Simulation summary

Compound & System & Functional & Remark & Initial-state Ti 2p binding-energy shift caused by the defect (mean over 2 atoms 3.1 Å from the defect's centre) [eV] & Initial-state Hf 4f binding-energy shift caused by the defect (one atom 3.3 Å from the defect's centre) [eV] & Initial-state O 1s binding-energy shift caused by the defect (one atom 3.4 Å from the defect's centre, the lower in value of 2 sorts there) [eV] & Initial-state O 1s binding-energy shift caused by the defect (one atom 3.4 Å from the defect's centre, the higher in value of 2 sorts there) [eV] \\
\hline
TiN(001)/m-HfO2(010)/TiN(001) stack & Ti vacancy (in the electrode's outer plane; nearest its centre are N at 2.1 Å, N at 2.2 Å and N at 2.2 Å) in a stack & PBEsol on r²SCAN geometries & atoms' shifts narrowly missed their lab check; one small model of the interface; the stack has a lower, rebuilt form & 0.01 & -0.18 & -0.16 & 0.04 \\